First-principles data

zinc-blende silicon carbide, K_{C}, charge +3 by HSE06 (remark: from a small supercell, whose images affect the defect strongly) -> K–Si distance to the 4 nearest Si neighbors 2.59 angstrom, longitudinal force constant ΦL(K–Si) for the 4 Si atoms nearest to K 5.6 eV/Å²